Calculated properties

HSE06 hybrid DFT gives AgZnGaS3 (Cm, monoclinic) a volume of 21.2 Å³ per atom.
r2SCAN meta-GGA gives CaHo8Cu8Pb7 (Fmm2, orthorhombic) a volume of 22.6 Å³ per atom.